Computed values

r2SCAN with semicore states run on amorphous InGaZnO4 of low density (5.53 g/cm³), O atom (bonded to 2 In and 1 Ga at 1.84 to 2.15 Å), defect-free, quenched sample 6 (remark: such values missed their lab check; a learned potential made the glass) finished: C_Q(¹⁷O) = 4.95 MHz